[HSE06] O vacancy with 2 N in place of 2 O beside it near the interface of orthorhombic HfO2(100) on amorphous SiO2, located 0.3 Å inside the orthorhombic HfO2 layer from interface 1 (remark: one site in one model; a lower electronic state wasn't relaxed; includes a wider rearrangement of the stack; this method missed its lab check): defect charge transition energy (+4/+3) above the valence band edge of orthorhombic HfO2 = 0.60 eV